substitutional N on the O site in amorphous In-Ga-O (In:Ga = 3:1), O site with In nearest neighbors at 2.15, 2.16, 2.17 and 2.21 Å before doping, EC − EF = 0, energies referred to ½N2 and ½O2 by HSE06 (remark: a learned potential made the glass; not checked against measurements, and a related check on crystals missed; a single hole may be bound too weakly; one site in one model) => formation energy of the defect in the 0 charge state 5.06 eV
RuO(PhEt) adsorbed on Ru(10-15), PhEt: ethylbenzene by RPBE//rev-vdW-DF2 (remark: the same calculation in rev-vdW-DF2 missed its lab check) => formation energy w.r.t. Ru(s) + CH4(g) + H2O(g) + H2(g) 8.09 eV
V_O defect in amorphous In-Ga oxide, In/Ga = 1/1, mean over 3 sites with 3 Ga around the O site, Fermi level at the conduction band minimum, against ½O2 by HSE06 (remark: a learned potential made the glass; not checked against measurements; some of its traps are shallow in r2SCAN, and may ionise in a larger cell) => formation energy of the defect in the 0 charge state 3.76 eV
N on O's site in amorphous In-Zn oxide (In:Zn = 1:3), at an O site originally bonded to Zn at 1.95 Å, Zn at 1.99 Å, Zn at 2.04 Å, In at 2.08 Å, Fermi level at the conduction band minimum, against ½N2 and ½O2 by HISS (remark: a learned potential made the glass; not checked against measurements, and a related check on crystals missed; one site in one model; may include the glass's own relaxation) => formation energy of the defect in the +1 charge state 5.64 eV, formation energy of the defect in the -1 charge state 3.85 eV
N(ads) on Mo(111) by optB88-vdW//rev-vdW-DF2 (remark: the same calculation in rev-vdW-DF2 missed its lab check) => formation energy w.r.t. NH3(g) + H2(g) -0.75 eV
N on O's site in amorphous InGaZnO4 of low density (4.75 g/cm³), at an O site originally bonded to Ga at 1.84 Å, In at 2.04 Å, In at 2.11 Å, Fermi level at the conduction band minimum, against ½N2 and ½O2 by DD-PBE0 (remark: a learned potential made the glass; not checked against measurements, and a related check on crystals missed; one site in one model) => formation energy of the defect in the +1 charge state 7.09 eV, formation energy of the defect in the -1 charge state 3.46 eV
Mo(CH3C(CH2)(CH3)N)((CH3)3CN)(N(CH3)2)2 adsorbed on Mo/N-terminated β-Mo2N(001) by RPBE//rev-vdW-DF2 (remark: the same calculation in rev-vdW-DF2 missed its lab check) => formation energy w.r.t. Mo(s) + CH4(g) + NH3(g) + H2(g) 12.43 eV
Al(CH3CH(CH2)CH3) adsorbed on Al/Sc-terminated Al3Sc(111) precovered with 13.8 Al per nm², cell cross-section 1.16 nm^2 by r²SCAN+rVV10//rev-vdW-DF2 (remark: the same calculation in rev-vdW-DF2 missed its lab check on clean surfaces) => formation energy relative to Al(s), CH4(g) and H2(g) 2.47 eV, change in adsorbate binding energy from the clean surface (positive = weakened, negative = strengthened) 0.41 eV
single N-for-O substitution in an amorphous oxide with cation composition In:Ga:Zn = 5:1:3, site: O, original coordination: 2 Zn (1.90, 2.10 Å) + 2 In (2.11, 2.15 Å), Fermi level: CBM, reference states: ½N2 and ½O2 by r²SCAN (remark: a learned potential made the glass; not checked against measurements, and a related check on crystals missed; a single hole may be bound too weakly; one site in one model) => formation energy of the defect in the 0 charge state 4.69 eV
Ru adatom on O-precovered, Al-terminated RuAl(100) (14.0 O/nm²), cell cross-section 1.07 nm^2 by rev-vdW-DF2 (remark: this method missed its lab check on clean surfaces; the surface itself rearranges; an adsorbed atom has sunk below the surface; an adsorbed state may be short-lived; the layer has a lower arrangement that the search missed; may include a further rebuilding of the surface) => formation energy referenced to solid Ru 0.93 eV, change in adsorbate binding energy from the clean surface (positive = weakened, negative = strengthened) -0.60 eV
SiHCl2 adsorbed on Rh(111) by optB88-vdW//rev-vdW-DF2 (remark: the same calculation in rev-vdW-DF2 missed its lab check) => formation energy referenced to gas-phase HCl, SiH4 and H2 -3.36 eV
interstitial molecular N2 in amorphous In-Ga-Zn-O with In:Ga:Zn of 2:3:1, vs. gas-phase N2, Fermi level set to the CB edge, site by a void, relaxed structure for q = 0: N2 molecule, zero metal coordination on each N by HISS (remark: a learned potential made the glass; not checked against measurements; without dispersion; one site in one model) => formation energy of the defect in the 0 charge state 1.68 eV